First-principles data

NiSiP$_{2}$ (P$\bar{4}$m2) by HSE06 hybrid DFT → electronic DOS in a window of about ±0.4 eV centered on the Fermi energy 0.278 states/eV per atom
V3Al (Pm-3n), Ag substituting for Al, 25% Ag by DFT-LDA → electronic DOS in a window of about ±0.4 eV centered on the Fermi energy 1.294 states/eV per atom, total spin moment m$_{s}$ of the cell 0.000 μB, max. atomic spin moment m$_{s}$ 0.000 μB
chromium gallium carbide MAX phase by HSE06 hybrid DFT → electronic DOS in a window of about ±0.4 eV centered on the Fermi energy 0.343 states/eV per atom
ZrNb$_{2}$Si$_{2}$C$_{5}$ (P3m1) by r2SCAN meta-GGA → electronic DOS in a window of about ±0.4 eV centered on the Fermi energy 0.271 states/eV per atom
Sc$_{8}$CN$_{3}$ (R$\bar{3}$m), Sc-site Ta (Ta$_{Sc}$) (next to 3 N), 1/16 substitution by DFT-LDA → electronic DOS in a window of about ±0.4 eV centered on the Fermi energy 0.700 states/eV per atom
Hf5C3Sn2 (C2/m) by vdW-DF3-opt1 → electronic DOS in a window of about ±0.4 eV centered on the Fermi energy 0.280 states/eV per atom
InPd$_{2}$SnBi (C2/m) by r2SCAN meta-GGA → electronic DOS in a window of about ±0.4 eV centered on the Fermi energy 0.393 states/eV per atom, G$_{Hill}$ 25.31 GPa, Young's modulus (Voigt–Reuss–Hill average) 69.15 GPa, Poisson's ratio (Voigt–Reuss–Hill average) 0.366, polycrystalline longitudinal sound velocity 3.528 km/s, polycrystalline transverse sound velocity 1.621 km/s
Ag$_{3}$GaTe$_{4}$ (I$\bar{4}$2m), neutral Te vacancy (V$_{Te}$), 32 atoms per supercell by HSE06 hybrid DFT → electronic DOS in a window of about ±0.4 eV centered on the Fermi energy 0.487 states/eV per atom